Simulation summary

According to MACE-MPA-0 (machine-learned potential), PbBi2Te2Se2 (P2/m) (remark: doubtful: it includes the strain energy of another functional's geometry) has a formation energy of -0.36 eV/atom.
At the DFT (PBEsol) level, La2RhAs2 (No. 194) shows a formation energy of -1.25 eV/atom.
At the DFT (LDA) level, Nb2Co3Sn (No. 194) (remark: doubtful: it includes the strain energy of another functional's geometry) shows a formation energy of -0.14 eV/atom.
According to DFT (r2SCAN), post-perovskite CaIrO3 has a formation energy of -1.90 eV/atom.